Simulation summary

* triclinic (NH₄)₂Cu₂P₆O₁₈·8H₂O in P-1: r2SCAN+rVV10 total magnetic moment per atom 0.02 μ_B/atom
* monoclinic Cu3 O16 P4 Sr3 in P2₁/c: r2SCAN shifted to the HSE06 gap direct-transition absorption onset at α = 1 × 10⁴ cm⁻¹ 3.95 eV, calculated blueshift of the absorption onset from the bandgap 0.15 eV, direct-transition absorption onset at α = 10 × 10⁴ cm⁻¹ 4.38 eV, direct absorption coefficient at 589 nm 0.00 per μm, ideal solar cell efficiency η (thickness L = 0.5 μm, direct absorption) 0.0 %
* Ca2PtCu in P21/m: r2SCAN mean Bader atomic volume of calcium 14.9 Å³, mean Bader atomic volume of platinum 36.1 Å³, mean Bader atomic volume of copper 26.5 Å³
* monoclinic Cd1 Cl5 Mn1 Rb1 in C2/c: r2SCAN+U+rVV10 E_f -1.66 eV atom⁻¹
* orthorhombic Ge1 Te4 Y1 in Cmc2₁: r2SCAN+rVV10 yttrium 4d occupation number per atom 2.1, germanium 4s occupation number per atom 1.6, EF-referenced center of mass of the occupied Ge 4s partial DOS -7.76 eV, germanium 4p occupation number per atom 2.4, tellurium 5s occupation number per atom 1.8, EF-referenced center of mass of the occupied Te 5s partial DOS -10.70 eV
* monoclinic As2 Ba2 Fe1 O6 in C2/m: r2SCAN+U G 14.6 GPa, Young's modulus E 39.1 GPa, Poisson ratio 0.34, ρ 4.80 g/cm^3, modulus of hydrostatic compression 33.6 GPa, universal anisotropic index 12
* orthorhombic Mn1 Ni1 Sn1 Te3 in Cmcm: r2SCAN with spin–orbit coupling anisotropy constant K 0.73 MJ/m³, anisotropy energy E_ani 0.67 meV per magnetic atom, μ₀H_K 6.2 T, hardness parameter κ 3.22, BH_max limit 18 kJ/m³, spin magnetization μ₀M 0.30 T
* monoclinic O7 Pb1 Zr3 in P2₁/m: r2SCAN oxygen 2p occupation number per atom 4.9, VBM-referenced center of mass of the occupied O 2p partial DOS -2.59 eV
* monoclinic Br2 Cs2 I4 Th1 in C2/m: HSE06 calculated VBM–CBM gap 4.09 eV
* LiNi3Cl8 in C2/m: r2SCAN+U+rVV10 NN Ni–Cl separation 2.33 Å, NN Li–Cl separation 2.45 Å
* C7H5N3O in P21/c: r2SCAN+rVV10 nitrogen 2p occupation number per atom 3.4, VBM-referenced center of mass of the occupied N 2p partial DOS -3.66 eV
* monoclinic Pu1 S4 Sc1 Tl2 in P2/m: r2SCAN+rVV10 conduction-band density-of-states effective mass 12 m_e, NC (300 K) 1e+21 per cm³, gap to the next-higher conduction band in the same spin channel 0.00 eV, hole effective mass mp* 21 m_e, hole density-of-states effective mass 8.8 m_e, effective DOS Nv (T = 300 K) 6.6e+20 per cm³
* orthorhombic At1 Cl1 Eu1 in Pnma: r2SCAN+rVV10 shifted to the HSE06 gap refractive index along the a axis at 589 nm 2.12, refractive index along the b axis at 589 nm 2.13, refractive index at 589 nm for light polarized along c 2.10
* Zr2VAgN in P4/mmm: r2SCAN absorption cross section per particle volume (C_abs/V) for a small sphere immersed in water, 400 to 700 nm 15 μm²/μm³, absorption cross section per particle volume (C_abs/V) for a small sphere immersed in water, 700 to 1350 nm 5.3 μm²/μm³
* rhombohedral Ca3 La1 Pd8 in R3m: r2SCAN unscreened intraband plasma energy 3.06 eV, smallest principal Drude plasma energy ħω_p 2.91 eV, ħω of the lowest plasmon 9.12 eV, quasi-static Q_LSPR (−ε1/ε2) at 633 nm 0.35, solar absorptance of an opaque sample 43 %, luminous transmittance T_lum for a 10 nm thin film 30 %
* monoclinic Cu2 La2 Mg3 in C2/m: r2SCAN imaginary part of the interband dielectric function at 0.5 eV 83, imaginary part of the interband dielectric function at 0.75 eV 61, imaginary part of the interband dielectric function at 1 eV 47, imaginary part of the interband dielectric function at 1.25 eV 31, imaginary part of the interband dielectric function at 1.5 eV 24, imaginary part of the interband dielectric function at 2 eV 20
* K3AcNp2Se6 in C2/m: r2SCAN+rVV10 b-axis hole effective mass 1.4 m_e, m* of holes at 3° from the normal to (001) 1.5 m_e, mh* (3° from a) 5.0 m_e
* NaTl2YCl6 in R-3: r2SCAN+rVV10 shifted to the HSE06 gap ordinary-ray index of refraction at a wavelength of 589 nm 1.91, refractive index at 589 nm for light polarized along c 1.88
* Ca3PdGa2 in Pnma: r2SCAN electric field gradient Vzz at Pd 8.64 ×10²¹ V/m², EFG asymmetry parameter η at the Pd site 0.08, abs(CQ) for Pd 138 MHz, highest pure quadrupole resonance frequency of palladium 41.3 MHz
* triclinic Cl6 Cu1 S2 in P-1: r2SCAN+rVV10 shifted to the HSE06 gap calculated blueshift of the absorption onset from the bandgap 0.06 eV, direct-transition absorption onset at α = 10 × 10⁴ cm⁻¹ 2.16 eV, direct absorption coefficient at 589 nm 0.00 per μm, ideal solar cell efficiency η (thickness L = 0.5 μm, direct absorption) 12.2 %
* trigonal Ba1 Cr1 Cs1 H6 in P3m1: r2SCAN electron band mass 1.40 m_e
* rhombohedral Bi1 Li3 S3 in R-3: r2SCAN conduction-band effective mass parallel to the ab plane 1.1 m_e, effective mass of electrons along the crystallographic c axis 0.60 m_e
* monoclinic Ca5 Cl12 Mg1 in C2/m: r2SCAN r2SCAN-calculated gap in the absence of spin-orbit effects 5.74 eV
* CaAg2SnSe4 in I222: r2SCAN+rVV10 bulk modulus B0 34 GPa